## Ge5Sn7 (space group Pmm2)
AM05 results
remark: doubtful: it includes the strain energy of another functional's geometry
E_f: 0.05 eV/atom

## vanadium(IV) selenide (VSe2), 2D sheet, +1% uniaxial strain along a shortest lattice vector
PBEsol results
remark: not the ground state
elastic strain energy: 0.715 meV atom⁻¹
in-plane uniaxial stress (+ tensile, − compressive): 0.777 N/m

## ordered AlAs0.75Sb0.25 (space group No. 160), -1% biaxial strain in the (0001) plane
PBE+D3(BJ) results
average volume per atom: 24.1 Å^3/atom

## MnCoPd3Ni3 (space group No. 115)
PBEsol results
N(E) within ~0.2 eV of EF: 1.081 states/eV per atom
spin polarization around the Fermi energy: -67.84 %
largest local magnetic moment (spin contribution): 3.578 μB

## HfTi2Ta2N5 (space group No. 160)
PBE results
calculated bandgap: 0.00 eV

## AuAsSSe (space group No. 38), at 1 GPa
PBEsol results
N(E) within ~0.2 eV of EF: 0.198 states/eV per atom
average vF: 5.981 10⁵ m/s

## PbSrTi2O6 (space group No. 99), +1.5% uniaxial strain along [110]
PBE results
average volume per atom: 12.6 Å^3/atom

## SrPbTiSnO6 (space group Pmm2), +3% biaxial strain in the (001) plane, other dimensions held
LDA results
remark: doubtful
elastic strain energy: 25.86 meV atom⁻¹